First-principles data

PBE0 run on orthorhombic CaHfO₃ in Pnma finished: calculated Eg (direct) = 6.91 eV, mass density = 6.96 g cm⁻³, formation energy with respect to competing phases = -34 meV atom⁻¹
DFT-r2SCAN run on cubic AgS₂(100) surface in Pa3̄, slab: large finished: adsorption energy E_ads of O at the r2SCAN level = 1.42 eV, E_ads of OH (r2SCAN) = 0.96 eV, E_ads(O) − E_ads(OH) (r²SCAN) = 0.45 eV
r2SCAN+rVV10 run on triclinic Ta₂WMo₂O₁₄ in P1̄ finished: shear modulus = 39 GPa, Young's modulus (Y) = 84 GPa
DFT-r2SCAN run on cubic Mn₄GeSe₈ in F4̄3m finished: mass density = 5.26 g cm⁻³, formation energy with respect to competing phases = 51 meV atom⁻¹, cohesive energy of the solid = 3.47 eV/atom, N(EF) = 0.35 per eV per atom